Computed values

| compound | system | theory | remark | log10 uptake-rate ratio, Ru(0001) over SiO$_2$, at 150 °C (lower bound) | upper limit of log10 of the uptake rate on Ru(0001) over that on SiO$_2$ at 150 °C |
|---|---|---|---|---|---|
| pristine Ru(0001) compared to a-SiO$_2$ with a surface OH density of 4.1 per nm² | initial uptake of bis(acetylacetonato)dicarbonylruthenium after the inhibitor aniline (100 Pa; a layer with a one-molecule gap in each cell wherever it stays), under 10 Pa of precursor | transition-state theory on optB88-vdW//r2SCAN+rVV10 (no better than guessing on published processes) | r2SCAN+rVV10 missed its lab check on sticking probabilities; first steps on ideal surfaces, not a film's selectivity; one patch of a glass that a learned potential made; the limits are for a further step that takes 1 s or no time; the slab has a lower form; this approach missed its lab check on selectivity; uptake on Ru(0001) may be too high; uptake on SiO2 is rough | 0.0 | 7.6 |